Relaxed structures from a DFT study of these cases:
- (cyclopentadienyl)trimethoxohafnium adsorbed on a full inhibitor layer of acetic acid (bound by AcOH + OH* → C2H3O2* + H2O; 6.7 per nm²) on amorphous HfO2 with 6.7 OH per nm²
- the reaction [C2H3O2]* + HfCp(OMe)3 → OMe* + [C2H3O2]Hf(C5H5)(OMe)2* (HfCp(OMe)3 = (cyclopentadienyl)trimethoxohafnium) at a full inhibitor layer of acetic acid (bound by AcOH + OH* → C2H3O2* + H2O; 6.7 per nm²) on amorphous HfO2 with 6.7 OH per nm²
- (cyclopentadienyl)trimethoxohafnium adsorbed on a full inhibitor layer of acetic acid (bound by AcOH + OH* → C2H3O2* + H2O; 6.7 per nm²), less one molecule per cell, on amorphous HfO2 with 6.7 OH per nm²
- the reaction O-H* + HfCp(OMe)3 → O-Hf(C5H5)(OMe)2* + MeOH (HfCp(OMe)3 = (cyclopentadienyl)trimethoxohafnium) at a full inhibitor layer of acetic acid (bound by AcOH + OH* → C2H3O2* + H2O; 6.7 per nm²), less one molecule per cell, on amorphous HfO2 with 6.7 OH per nm²
- the reaction [C2H3O2]* + HfCp(OMe)3 → OMe* + [C2H3O2]Hf(C5H5)(OMe)2* (HfCp(OMe)3 = (cyclopentadienyl)trimethoxohafnium) at a full inhibitor layer of acetic acid (bound by AcOH + OH* → C2H3O2* + H2O; 6.7 per nm²), less one molecule per cell, on amorphous HfO2 with 6.7 OH per nm²
- the reaction O-H* + HfCp(OMe)3 → O-Hf(OMe)3* + CpH (HfCp(OMe)3 = (cyclopentadienyl)trimethoxohafnium) at a full inhibitor layer of acetic acid (bound by AcOH + OH* → C2H3O2* + H2O; 6.7 per nm²), less one molecule per cell, on amorphous HfO2 with 6.7 OH per nm²

They can include metastable forms and reference structures, such as a clean host or a free molecule. Learned potentials proposed many of the starting structures, and made any amorphous part.

A slab (C16H30Hf28O71), relaxed in r2SCAN+rVV10 with the first 49 atoms held:
145
Lattice="11.0452 0 0 -0.3012 10.8186 0 0 0 30" pbc="T T F"
H 3.936 6.808 6
O 4.147 7.473 6.655
H 0.503 1.544 7.021
H 2.618 3.776 7.005
O 1.034 0.885 7.479
O 1.971 3.436 7.627
H 6.892 8.544 7.691
O 1.544 9.102 7.87
O 9.528 8.735 8.066
Hf 3.057 7.979 8.209
H 4.377 10.627 8.22
O 2.018 6.307 8.3
O 4.565 9.685 8.312
O 6.901 8.257 8.61
Hf -0.088 9.996 8.559
O 10.165 4.413 8.75
Hf 2.333 1.742 8.914
O 4.261 1.958 8.916
Hf 1.026 4.792 8.981
H 6.879 6.044 8.958
O 9.872 0.572 9.287
O 6.962 5.309 9.578
O 7.571 2.533 9.751
Hf 8.725 8.243 9.782
O 1.72 0.124 9.932
Hf 5.617 9.168 10.042
O 1.548 3.061 10.13
Hf 8.717 4.309 10.109
O 3.958 7.954 10.117
Hf 5.618 2.347 10.356
O 9.403 6.454 10.389
O 10.53 9.066 10.431
O 5.564 0.263 10.567
Hf 8.797 1.012 10.78
O 7.66 9.826 10.836
O 0.983 5.385 10.872
O 5.046 4.194 10.951
O 6.887 7.56 10.973
O 9.74 2.813 11.216
Hf 6.206 5.764 11.69
O 1.466 8.172 11.661
Hf 0.733 10.249 11.7
Hf -0.152 6.857 11.828
Hf 0.517 3.438 11.92
O 7.726 4.499 11.956
O 4.279 2.079 12.061
O 6.846 1.814 12.203
Hf 3.387 7.977 12.179
O 5.192 9.052 12.168
O 9.963 0.155 12.211
O 0.988 1.481 12.331
O 4.175 6.109 12.337
O 10.296 5.021 12.57
O 2.809 10.176 12.559
Hf 5.179 0.302 12.674
Hf 4.026 3.999 12.701
O 9.401 8.083 12.788
Hf 7.401 8.68 12.772
O 2.132 3.856 13.303
O 6.773 6.819 13.452
O 6.675 10.449 13.513
Hf 7.38 3.124 13.656
O 0.411 9.865 13.698
O 5.634 4.101 13.75
Hf 10.674 1.022 13.921
O 0.444 6.824 13.896
O 10.902 3.082 14.166
O 3.035 8.143 14.221
O 8.746 1.685 14.261
Hf 10.259 5.097 14.536
O 4.28 0.472 14.552
Hf 2.221 10.068 14.649
O 8.265 4.654 14.768
Hf 10.151 8.594 14.9
O 7.933 8.713 14.864
O 1.476 1.114 15.052
Hf 7.883 0.078 15.248
Hf 1.721 3.106 15.201
O 6.505 1.807 15.309
O 9.597 10.541 15.293
O 3.549 5.597 15.351
Hf 7.435 6.645 15.374
O 9.447 6.727 15.404
Hf 1.922 6.829 15.352
O 0.902 4.956 15.671
O 1.048 8.632 15.812
O 3.634 2.971 15.96
O 5.64 7.75 16.012
O 5.73 9.973 16.133
Hf 4.866 1.347 16.303
O 6.271 5.175 16.57
C 5.475 8.824 16.638
O 3.006 10.51 16.696
H 8.351 3.058 16.777
Hf 3.995 4.834 17.055
O 9.676 8.665 17.105
O 0.949 2.773 17.225
C 6.594 4.124 17.236
O 8.103 0.416 17.379
O 2.49 6.621 17.438
O 7.882 7.34 17.383
C 7.994 3.749 17.543
O 5.608 3.39 17.566
H 8.628 4.635 17.568
H 0.67 0.119 17.651
C 2.76 0.248 17.746
C 8.862 8.037 17.815
O 6.047 0.91 18.097
O 0.353 6.512 18.057
H 4.167 8.043 18.12
C 5 8.739 18.054
O 3.357 1.227 18.221
C 1.407 3.33 18.249
O 2.459 4.046 18.248
H 1.12 9.454 18.152
C 7.261 0.651 18.294
C 1.178 10.534 18.272
C 1.519 6.661 18.358
H 8.014 3.262 18.514
H 4.758 9.706 18.48
H 5.831 8.284 18.603
O 4.685 5.722 18.81
H 1.334 0.034 19.303
C 9.004 8.094 19.311
H -0.049 2.39 19.5
C 0.681 3.194 19.547
O 6.746 5.206 19.507
H 9.816 8.757 19.599
C 7.73 0.625 19.72
H 0.159 4.139 19.727
C 5.658 5.735 19.678
H 9.201 7.083 19.669
H 8.797 0.425 19.779
C 1.973 6.909 19.765
H 2.583 7.813 19.809
H 8.064 8.418 19.761
H 2.612 6.083 20.078
H 7.486 1.577 20.194
H 6.875 10.673 20.261
H 1.39 3.04 20.359
H 1.109 7.005 20.419
H 4.913 7.447 20.751
C 5.342 6.467 20.963
H 4.592 5.903 21.522
H 6.239 6.567 21.569

A slab (C22H42Hf29O73), relaxed in r2SCAN+rVV10 with the first 49 atoms held:
166
Lattice="11.0452 0 0 -0.3012 10.8186 0 0 0 35" pbc="T T F"
H 3.936 6.808 6
O 4.147 7.473 6.655
H 0.503 1.544 7.021
H 2.618 3.776 7.005
O 1.034 0.885 7.479
O 1.971 3.436 7.627
H 6.892 8.544 7.691
O 1.544 9.102 7.869
O 9.528 8.735 8.066
Hf 3.057 7.979 8.209
H 4.377 10.627 8.22
O 2.018 6.307 8.3
O 4.565 9.685 8.311
O 6.901 8.257 8.61
Hf -0.088 9.996 8.559
O 10.165 4.413 8.75
Hf 2.333 1.742 8.914
O 4.261 1.958 8.916
Hf 1.026 4.792 8.981
H 6.879 6.044 8.958
O 9.872 0.572 9.287
O 6.962 5.309 9.578
O 7.571 2.533 9.751
Hf 8.725 8.243 9.782
O 1.72 0.124 9.932
Hf 5.617 9.168 10.042
O 1.548 3.061 10.13
Hf 8.717 4.309 10.109
O 3.958 7.954 10.117
Hf 5.618 2.347 10.356
O 9.403 6.454 10.389
O 10.53 9.066 10.431
O 5.564 0.263 10.567
Hf 8.797 1.012 10.78
O 7.66 9.826 10.836
O 0.983 5.385 10.872
O 5.046 4.194 10.951
O 6.887 7.56 10.973
O 9.74 2.813 11.216
Hf 6.206 5.764 11.69
O 1.466 8.172 11.661
Hf 0.733 10.249 11.7
Hf -0.152 6.857 11.828
Hf 0.517 3.438 11.92
O 7.726 4.499 11.956
O 4.279 2.079 12.061
O 6.846 1.814 12.203
Hf 3.387 7.977 12.179
O 5.192 9.052 12.168
O 9.976 0.181 12.214
O 1.001 1.499 12.33
O 4.174 6.112 12.335
O 2.8 10.159 12.542
O 10.293 5.013 12.573
Hf 5.197 0.301 12.66
Hf 4.011 3.998 12.677
O 9.394 8.1 12.781
Hf 7.392 8.686 12.776
O 2.134 3.891 13.337
O 6.771 6.825 13.463
O 6.68 10.46 13.51
Hf 7.356 3.119 13.671
O 5.616 4.135 13.718
O 0.4 9.903 13.685
Hf 10.721 1.055 13.936
O 0.432 6.819 13.897
O 8.771 1.709 14.221
O 10.956 3.1 14.228
O 3 8.104 14.231
O 4.298 0.374 14.523
Hf 10.232 5.084 14.544
Hf 2.209 10.045 14.627
O 8.259 4.61 14.836
Hf 10.121 8.611 14.86
O 7.921 8.747 14.873
O 1.56 1.177 15.046
Hf 7.92 0.128 15.227
O 6.474 1.837 15.253
Hf 1.77 3.193 15.274
O 9.618 10.565 15.293
Hf 7.412 6.643 15.39
O 9.419 6.737 15.367
Hf 1.848 6.85 15.41
O 3.379 5.54 15.5
O 0.804 5.008 15.763
O 0.977 8.681 15.758
O 3.781 2.913 15.996
O 5.68 7.84 16.095
O 5.803 10.053 16.21
Hf 4.867 1.206 16.255
O 6.234 5.164 16.417
H 6.835 4.409 16.496
O 3.034 10.337 16.673
C 5.69 8.89 16.765
Hf 4.289 4.709 16.997
O 9.679 8.635 17.103
O 8.193 0.704 17.284
O 1.063 2.762 17.28
O 7.941 7.245 17.427
H 0.695 0.131 17.562
O 1.979 7.087 17.583
C 2.778 0.138 17.686
C 8.912 7.968 17.831
O 6.161 1.305 17.976
O 3.407 1.116 18.127
O 2.532 4.179 18.144
H 1.057 9.422 18.08
C 7.409 1.187 18.151
C 1.166 10.499 18.196
C 1.579 3.357 18.265
O 3.97 6.366 18.264
C 5.586 8.877 18.255
C 2.851 6.938 18.475
O 5.27 3.823 18.606
H 5.661 7.871 18.649
H 4.638 9.328 18.553
H 6.369 9.515 18.668
H 1.323 0.015 19.221
H 8.27 2.715 19.304
C 9.149 7.996 19.319
C 8 1.662 19.437
H 0.241 2.381 19.623
C 1.054 3.101 19.64
H 9.737 7.112 19.583
H 9.714 8.882 19.602
H 8.916 1.114 19.654
H 6.778 5.395 19.817
H 4.92 0.349 19.87
C 5.404 3.741 19.881
C 2.586 7.448 19.855
H 1.596 7.889 19.93
H 8.209 7.94 19.867
H 0.713 4.042 20.076
H 3.34 8.189 20.136
H 7.295 1.616 20.268
H 1.878 2.745 20.262
O 4.88 2.828 20.535
C 6.222 4.811 20.548
H 2.689 6.619 20.558
C 4.653 0.009 20.857
H 2.517 0.625 20.997
H 5.537 5.474 21.086
H 6.872 4.347 21.291
H 3.159 4.575 21.294
C 3.386 0.188 21.465
H 6.272 10.054 21.683
C 5.222 10.271 21.822
O 6.805 2.335 22.395
C 3.012 4.47 22.381
H 8.475 1.138 22.6
Hf 4.887 1.856 22.603
H 1.93 4.451 22.569
C 3.178 10.562 22.807
O 3.618 3.326 22.872
H 3.415 5.37 22.866
C 4.498 10.109 23.024
C 7.938 1.946 23.119
H 8.632 2.789 23.225
H 2.393 10.594 23.548
H 4.897 9.772 23.967
H 7.678 1.584 24.121
O 5.123 1.705 24.552
H 6.249 3.319 25.213
C 5.331 2.76 25.448
H 4.494 3.469 25.421
H 5.426 2.374 26.469

A slab (C22H42Hf29O73), relaxed in r2SCAN+rVV10 with the first 49 atoms held:
166
Lattice="11.0452 0 0 -0.3012 10.8186 0 0 0 35" pbc="T T F"
H 3.936 6.808 6
O 4.147 7.473 6.655
H 0.503 1.544 7.021
H 2.618 3.776 7.005
O 1.034 0.885 7.479
O 1.971 3.436 7.627
H 6.892 8.544 7.691
O 1.544 9.102 7.869
O 9.528 8.735 8.066
Hf 3.057 7.979 8.209
H 4.377 10.627 8.22
O 2.018 6.307 8.3
O 4.565 9.685 8.311
O 6.901 8.257 8.61
Hf -0.088 9.996 8.559
O 10.165 4.413 8.75
Hf 2.333 1.742 8.914
O 4.261 1.958 8.916
Hf 1.026 4.792 8.981
H 6.879 6.044 8.958
O 9.872 0.572 9.287
O 6.962 5.309 9.578
O 7.571 2.533 9.751
Hf 8.725 8.243 9.782
O 1.72 0.124 9.932
Hf 5.617 9.168 10.042
O 1.548 3.061 10.13
Hf 8.717 4.309 10.109
O 3.958 7.954 10.117
Hf 5.618 2.347 10.356
O 9.403 6.454 10.389
O 10.53 9.066 10.431
O 5.564 0.263 10.567
Hf 8.797 1.012 10.78
O 7.66 9.826 10.836
O 0.983 5.385 10.872
O 5.046 4.194 10.951
O 6.887 7.56 10.973
O 9.74 2.813 11.216
Hf 6.206 5.764 11.69
O 1.466 8.172 11.661
Hf 0.733 10.249 11.7
Hf -0.152 6.857 11.828
Hf 0.517 3.438 11.92
O 7.726 4.499 11.956
O 4.279 2.079 12.061
O 6.846 1.814 12.203
Hf 3.387 7.977 12.179
O 5.192 9.052 12.168
O 9.977 0.174 12.212
O 0.998 1.495 12.321
O 4.178 6.109 12.336
O 2.804 10.164 12.547
O 10.298 5.014 12.571
Hf 5.198 0.301 12.661
Hf 4.013 3.998 12.694
O 9.393 8.086 12.783
Hf 7.39 8.678 12.778
O 2.129 3.86 13.318
O 6.764 6.817 13.471
O 6.687 10.455 13.505
Hf 7.355 3.115 13.69
O 0.407 9.889 13.681
O 5.599 4.116 13.784
Hf 10.727 1.053 13.927
O 0.422 6.826 13.898
O 8.779 1.711 14.215
O 10.956 3.101 14.232
O 3.005 8.106 14.225
O 4.326 0.35 14.541
Hf 10.229 5.084 14.538
Hf 2.211 10.057 14.628
O 8.255 4.641 14.783
Hf 10.127 8.601 14.857
O 7.933 8.735 14.865
O 1.565 1.168 15.022
Hf 7.939 0.116 15.212
O 6.503 1.812 15.269
Hf 1.768 3.192 15.272
O 3.376 5.487 15.318
O 9.631 10.557 15.272
Hf 7.426 6.617 15.391
O 9.434 6.727 15.418
Hf 1.856 6.847 15.378
O 0.807 5.008 15.752
O 0.988 8.669 15.761
O 3.792 2.838 15.915
O 5.634 7.87 16.021
O 5.835 10.068 16.234
Hf 4.921 1.181 16.274
O 6.3 5.239 16.59
C 5.65 8.885 16.731
O 3.041 10.34 16.671
Hf 4.344 4.671 16.779
O 9.685 8.684 17.091
O 8.274 0.644 17.275
O 1.029 2.64 17.272
O 7.874 7.384 17.395
H 6.748 4.989 17.453
O 2.088 7.065 17.541
H 0.769 0.108 17.743
C 2.856 0.085 17.742
O 2.486 4.19 17.837
C 8.823 8.129 17.804
O 6.268 1.251 18.041
H 10.678 5.972 17.954
H 1.139 9.361 18.121
O 3.529 1.024 18.209
C 7.508 1.076 18.18
C 1.654 3.293 18.153
O 4.054 6.237 18.16
C 5.47 8.833 18.218
C 1.268 10.427 18.302
C 2.956 6.821 18.415
O 5.031 3.577 18.457
H 10.366 4.329 18.537
H 4.467 9.192 18.465
H 5.606 7.825 18.587
C 10.201 5.391 18.748
H 9.124 5.569 18.737
H 6.171 9.523 18.685
O 6.981 4.469 19.047
C 5.935 3.856 19.321
C 8.89 8.395 19.286
H 1.189 10.697 19.354
C 8.139 1.405 19.504
H 8.291 2.488 19.537
H 8.613 9.437 19.459
H 9.106 0.914 19.594
C 1.439 3.005 19.603
H 9.914 8.263 19.636
H 0.591 2.338 19.747
C 2.713 7.223 19.832
H 8.213 7.742 19.834
H 1.841 7.863 19.933
H 2.351 2.529 19.969
O 10.755 5.74 19.989
H 1.291 3.939 20.146
H 3.604 7.702 20.239
H 7.478 1.136 20.327
H 2.551 6.31 20.413
H 5.155 2.433 20.702
C 5.622 3.418 20.726
H 7.874 5.439 20.938
H 4.889 4.12 21.135
H 6.503 3.425 21.364
H 10.381 9.88 21.469
C 8.375 5.488 21.897
Hf 10.788 6.134 21.861
O 0.104 8.037 21.964
H 9.217 3.432 22.078
C -0.197 9.35 22.31
O 1.381 5.28 22.442
H 2.63 3.65 22.465
C 9.093 4.422 22.496
H 8.077 7.593 22.556
H 0.715 9.891 22.586
C 8.488 6.612 22.744
C 2.209 4.406 23.138
H 10.157 9.394 23.162
H 3.041 4.95 23.601
C 9.638 4.887 23.717
H 1.663 3.882 23.933
C 9.273 6.244 23.868
H 10.251 4.316 24.398
H 9.554 6.891 24.685

A slab (C22H42Hf29O73), relaxed in r2SCAN+rVV10 with the first 49 atoms held:
166
Lattice="11.0452 0 0 -0.3012 10.8186 0 0 0 35" pbc="T T F"
H 3.936 6.808 6
O 4.147 7.473 6.655
H 0.503 1.544 7.021
H 2.618 3.776 7.005
O 1.034 0.885 7.479
O 1.971 3.436 7.627
H 6.892 8.544 7.691
O 1.544 9.102 7.869
O 9.528 8.735 8.066
Hf 3.057 7.979 8.209
H 4.377 10.627 8.22
O 2.018 6.307 8.3
O 4.565 9.685 8.311
O 6.901 8.257 8.61
Hf -0.088 9.996 8.559
O 10.165 4.413 8.75
Hf 2.333 1.742 8.914
O 4.261 1.958 8.916
Hf 1.026 4.792 8.981
H 6.879 6.044 8.958
O 9.872 0.572 9.287
O 6.962 5.309 9.578
O 7.571 2.533 9.751
Hf 8.725 8.243 9.782
O 1.72 0.124 9.932
Hf 5.617 9.168 10.042
O 1.548 3.061 10.13
Hf 8.717 4.309 10.109
O 3.958 7.954 10.117
Hf 5.618 2.347 10.356
O 9.403 6.454 10.389
O 10.53 9.066 10.431
O 5.564 0.263 10.567
Hf 8.797 1.012 10.78
O 7.66 9.826 10.836
O 0.983 5.385 10.872
O 5.046 4.194 10.951
O 6.887 7.56 10.973
O 9.74 2.813 11.216
Hf 6.206 5.764 11.69
O 1.466 8.172 11.661
Hf 0.733 10.249 11.7
Hf -0.152 6.857 11.828
Hf 0.517 3.438 11.92
O 7.726 4.499 11.956
O 4.279 2.079 12.061
O 6.846 1.814 12.203
Hf 3.387 7.977 12.179
O 5.192 9.052 12.168
O 9.978 0.157 12.201
O 0.998 1.487 12.321
O 4.184 6.108 12.339
O 10.297 5.02 12.574
O 2.817 10.173 12.557
Hf 5.182 0.301 12.681
Hf 4.019 3.993 12.705
O 9.4 8.084 12.787
Hf 7.392 8.684 12.772
O 2.121 3.864 13.288
O 6.775 6.815 13.458
O 6.682 10.452 13.51
Hf 7.37 3.118 13.682
O 0.42 9.876 13.68
O 5.609 4.094 13.799
Hf 10.707 1.034 13.912
O 0.441 6.822 13.895
O 8.767 1.692 14.213
O 10.934 3.087 14.194
O 3.019 8.119 14.224
Hf 10.25 5.083 14.542
O 4.332 0.403 14.57
Hf 2.234 10.077 14.635
O 8.277 4.635 14.788
Hf 10.143 8.601 14.858
O 7.942 8.73 14.861
O 1.517 1.131 15.028
Hf 7.93 0.105 15.224
Hf 1.745 3.138 15.217
O 3.412 5.507 15.239
O 6.54 1.808 15.341
O 9.629 10.546 15.267
Hf 7.445 6.638 15.372
O 9.457 6.727 15.415
Hf 1.874 6.853 15.36
O 0.85 4.984 15.739
O 3.727 2.835 15.779
O 1.01 8.66 15.771
O 5.637 7.849 15.97
O 5.804 10.046 16.202
Hf 4.954 1.246 16.357
O 6.304 5.259 16.526
Hf 4.345 4.651 16.667
C 5.627 8.863 16.69
O 3.044 10.382 16.68
H 6.857 4.736 17.149
O 9.71 8.662 17.102
O 8.326 0.528 17.305
O 1.137 2.69 17.26
O 7.882 7.383 17.384
O 2.158 6.993 17.531
H 0.754 0.059 17.706
C 2.843 0.076 17.766
O 5.26 3.1 17.794
C 8.857 8.087 17.807
H 10.708 5.824 17.9
O 2.69 4.082 18.018
O 4.11 6.128 18.148
H 1.143 9.328 18.1
O 6.315 0.921 18.186
C 1.755 3.251 18.204
C 5.421 8.762 18.172
C 7.564 0.803 18.273
O 3.509 0.992 18.284
C 1.248 10.396 18.288
C 3.006 6.707 18.411
H 4.416 9.113 18.418
H 10.303 4.19 18.462
H 5.554 7.739 18.496
H 9.103 5.481 18.602
C 10.171 5.258 18.667
H 6.114 9.427 18.68
O 7.076 3.899 18.787
C 5.979 3.358 18.867
C 8.953 8.263 19.3
H 1.135 10.66 19.338
H 9.212 0.59 19.633
C 8.21 1.015 19.618
C 1.391 2.916 19.617
H 9.997 8.291 19.611
H 8.494 9.217 19.566
H 0.453 2.365 19.653
H 8.282 2.095 19.775
C 2.733 7.05 19.837
H 8.421 7.465 19.817
O 10.676 5.586 19.935
H 1.865 7.697 19.939
H 2.194 2.294 20.018
H 4.901 2.023 20.117
C 5.314 3.029 20.168
H 1.322 3.826 20.21
H 4.473 3.721 20.286
H 3.619 7.5 20.288
H 7.591 0.601 20.414
H 2.54 6.115 20.373
H 7.85 4.894 20.755
H 6.002 3.144 21.003
H -0.259 9.766 21.525
C 8.287 5.023 21.737
Hf 10.64 5.885 21.824
O -0.092 7.786 22.039
H 9.286 3.058 22.073
H 7.76 7.119 22.278
C 9.054 4.052 22.429
O 1.241 5.053 22.415
C 10.587 9.087 22.364
H 2.442 3.387 22.467
C 8.251 6.19 22.534
H 9.516 9.157 22.603
C 2.08 4.194 23.117
H 0.109 9.445 23.232
H 2.951 4.737 23.501
C 9.477 4.618 23.658
C 8.985 5.94 23.722
H 1.561 3.736 23.97
H 10.091 4.132 24.403
H 9.156 6.645 24.522

A slab (C14H28Hf28O70), relaxed in r2SCAN+rVV10 with the first 49 atoms held:
140
Lattice="11.0452 0 0 -0.3012 10.8186 0 0 0 30" pbc="T T F"
H 3.936 6.808 6
O 4.147 7.473 6.655
H 0.503 1.544 7.021
H 2.618 3.776 7.005
O 1.034 0.885 7.479
O 1.971 3.436 7.627
H 6.892 8.544 7.691
O 1.544 9.102 7.87
O 9.528 8.735 8.066
Hf 3.057 7.979 8.209
H 4.377 10.627 8.22
O 2.018 6.307 8.3
O 4.565 9.685 8.312
O 6.901 8.257 8.61
Hf -0.088 9.996 8.559
O 10.165 4.413 8.75
Hf 2.333 1.742 8.914
O 4.261 1.958 8.916
Hf 1.026 4.792 8.981
H 6.879 6.044 8.958
O 9.872 0.572 9.287
O 6.962 5.309 9.578
O 7.571 2.533 9.751
Hf 8.725 8.243 9.782
O 1.72 0.124 9.932
Hf 5.617 9.168 10.042
O 1.548 3.061 10.13
Hf 8.717 4.309 10.109
O 3.958 7.954 10.117
Hf 5.618 2.347 10.356
O 9.403 6.454 10.389
O 10.53 9.066 10.431
O 5.564 0.263 10.567
Hf 8.797 1.012 10.78
O 7.66 9.826 10.836
O 0.983 5.385 10.872
O 5.046 4.194 10.951
O 6.887 7.56 10.973
O 9.74 2.813 11.216
Hf 6.206 5.764 11.69
O 1.466 8.172 11.661
Hf 0.733 10.249 11.7
Hf -0.152 6.857 11.828
Hf 0.517 3.438 11.92
O 7.726 4.499 11.956
O 4.279 2.079 12.061
O 6.846 1.814 12.203
Hf 3.387 7.977 12.179
O 5.192 9.052 12.168
O 9.975 0.158 12.206
O 0.998 1.486 12.326
O 4.184 6.109 12.339
O 10.297 5.02 12.573
O 2.813 10.172 12.556
Hf 5.183 0.301 12.68
Hf 4.019 3.993 12.703
O 9.402 8.089 12.787
Hf 7.394 8.682 12.773
O 2.12 3.872 13.287
O 6.78 6.814 13.455
O 6.683 10.451 13.508
Hf 7.372 3.117 13.68
O 0.416 9.88 13.684
O 5.611 4.093 13.794
Hf 10.702 1.032 13.916
O 0.452 6.82 13.889
O 8.765 1.69 14.219
O 10.933 3.087 14.19
O 3.022 8.125 14.225
Hf 10.257 5.085 14.541
O 4.32 0.404 14.566
Hf 2.234 10.075 14.638
O 8.284 4.633 14.784
Hf 10.143 8.608 14.861
O 7.943 8.731 14.866
O 1.513 1.132 15.038
Hf 7.922 0.101 15.227
Hf 1.743 3.135 15.21
O 3.428 5.526 15.246
O 6.531 1.798 15.334
O 9.627 10.55 15.286
Hf 7.451 6.627 15.37
O 9.462 6.731 15.394
Hf 1.878 6.853 15.359
O 0.857 4.992 15.74
O 3.723 2.843 15.769
O 1.012 8.66 15.772
O 5.66 7.816 15.984
O 5.776 10.018 16.165
Hf 4.938 1.246 16.351
O 6.314 5.229 16.499
Hf 4.354 4.641 16.661
C 5.646 8.846 16.683
O 3.038 10.4 16.7
H 6.9 4.643 17.029
O 9.726 8.623 17.12
O 1.091 2.735 17.241
O 8.248 0.461 17.326
O 7.931 7.298 17.402
O 2.209 7.022 17.531
H 0.704 0.1 17.633
C 2.794 0.137 17.749
O 5.288 3.102 17.779
C 8.934 7.962 17.822
O 2.663 4.111 18.001
H 1.092 9.389 18.094
O 6.219 0.846 18.17
O 3.424 1.087 18.249
C 1.674 3.344 18.176
O 4.142 6.115 18.163
C 5.506 8.754 18.174
C 1.188 10.463 18.249
C 7.459 0.669 18.288
C 3.06 6.735 18.404
H 5.516 7.72 18.485
H 4.598 9.268 18.499
O 7.266 3.716 18.592
H 6.34 9.278 18.635
C 6.127 3.318 18.779
C 9.158 7.923 19.314
H 1.044 10.765 19.285
H 0.319 2.49 19.597
C 1.168 3.167 19.576
H 9.388 6.895 19.601
H 9.975 8.581 19.605
H 8.94 0.076 19.714
C 8.059 0.713 19.666
H 8.371 1.745 19.847
C 2.796 7.122 19.826
H 8.24 8.195 19.838
H 2.059 7.919 19.89
H 0.871 4.139 19.975
C 5.525 3.113 20.135
H 4.999 2.16 20.155
H 1.979 2.782 20.194
H 4.78 3.9 20.287
H 2.403 6.235 20.332
H 3.724 7.398 20.324
H 7.326 0.437 20.422
H 6.283 3.174 20.913

A slab (C14H28Hf28O70), relaxed in r2SCAN+rVV10 with the first 49 atoms held:
140
Lattice="11.0452 0 0 -0.3012 10.8186 0 0 0 30" pbc="T T F"
H 3.936 6.808 6
O 4.147 7.473 6.655
H 0.503 1.544 7.021
H 2.618 3.776 7.005
O 1.034 0.885 7.479
O 1.971 3.436 7.627
H 6.892 8.544 7.691
O 1.544 9.102 7.87
O 9.528 8.735 8.066
Hf 3.057 7.979 8.209
H 4.377 10.627 8.22
O 2.018 6.307 8.3
O 4.565 9.685 8.312
O 6.901 8.257 8.61
Hf -0.088 9.996 8.559
O 10.165 4.413 8.75
Hf 2.333 1.742 8.914
O 4.261 1.958 8.916
Hf 1.026 4.792 8.981
H 6.879 6.044 8.958
O 9.872 0.572 9.287
O 6.962 5.309 9.578
O 7.571 2.533 9.751
Hf 8.725 8.243 9.782
O 1.72 0.124 9.932
Hf 5.617 9.168 10.042
O 1.548 3.061 10.13
Hf 8.717 4.309 10.109
O 3.958 7.954 10.117
Hf 5.618 2.347 10.356
O 9.403 6.454 10.389
O 10.53 9.066 10.431
O 5.564 0.263 10.567
Hf 8.797 1.012 10.78
O 7.66 9.826 10.836
O 0.983 5.385 10.872
O 5.046 4.194 10.951
O 6.887 7.56 10.973
O 9.74 2.813 11.216
Hf 6.206 5.764 11.69
O 1.466 8.172 11.661
Hf 0.733 10.249 11.7
Hf -0.152 6.857 11.828
Hf 0.517 3.438 11.92
O 7.726 4.499 11.956
O 4.279 2.079 12.061
O 6.846 1.814 12.203
Hf 3.387 7.977 12.179
O 5.192 9.052 12.168
O 9.976 0.176 12.214
O 1.001 1.496 12.329
O 4.172 6.111 12.334
O 2.8 10.161 12.546
O 10.299 5.014 12.574
Hf 5.199 0.302 12.661
Hf 4.012 3.999 12.677
O 9.395 8.092 12.785
Hf 7.391 8.681 12.781
O 2.134 3.884 13.328
O 6.76 6.823 13.468
O 6.682 10.456 13.508
Hf 7.349 3.117 13.691
O 5.605 4.13 13.74
O 0.402 9.894 13.685
Hf 10.718 1.048 13.932
O 0.431 6.821 13.899
O 8.773 1.705 14.222
O 10.956 3.096 14.224
O 3.005 8.107 14.229
O 4.3 0.374 14.532
Hf 10.234 5.082 14.544
Hf 2.209 10.048 14.63
O 8.258 4.632 14.79
Hf 10.119 8.603 14.862
O 7.928 8.742 14.871
O 1.556 1.168 15.041
Hf 7.928 0.118 15.222
O 6.48 1.817 15.25
Hf 1.769 3.18 15.257
O 9.627 10.559 15.296
O 3.394 5.532 15.448
Hf 7.411 6.601 15.388
O 9.423 6.73 15.383
Hf 1.853 6.846 15.392
O 0.819 4.999 15.756
O 0.989 8.675 15.763
O 3.777 2.89 15.998
O 5.666 7.86 16.071
O 5.803 10.068 16.213
Hf 4.893 1.204 16.261
O 6.248 5.2 16.506
C 5.675 8.897 16.75
O 3.031 10.366 16.684
Hf 4.309 4.698 16.935
O 9.695 8.615 17.117
H 6.853 4.725 17.158
O 8.2 0.631 17.293
O 1.076 2.752 17.264
O 7.923 7.261 17.411
H 0.72 0.168 17.637
O 1.962 7.047 17.575
C 2.806 0.142 17.725
C 8.923 7.932 17.823
O 6.18 1.238 18.03
O 2.535 4.185 18.132
H 1.063 9.433 18.089
C 7.403 0.983 18.206
O 3.456 1.092 18.195
C 1.561 3.39 18.237
O 3.975 6.352 18.223
C 5.58 8.876 18.246
C 1.194 10.503 18.243
O 7.452 4.104 18.549
C 2.841 6.874 18.451
O 5.246 3.796 18.612
H 5.527 7.862 18.62
H 6.468 9.373 18.639
H 4.721 9.467 18.573
C 6.396 3.937 19.174
C 9.195 7.864 19.306
H 1.072 10.811 19.28
H 9.709 6.919 19.502
C 7.971 1.077 19.592
H 0.228 2.398 19.587
C 0.932 3.226 19.586
H 9.834 8.688 19.62
H 8.523 2.016 19.656
H 8.674 0.26 19.754
H 0.396 4.148 19.828
C 2.548 7.28 19.863
H 8.263 7.85 19.871
H 1.66 7.903 19.922
H 7.184 1.074 20.342
H 1.71 3.081 20.336
H 3.412 7.785 20.295
H 2.39 6.362 20.436
C 6.374 3.926 20.681
H 5.775 3.089 21.039
H 5.877 4.841 21.014
H 7.379 3.892 21.093
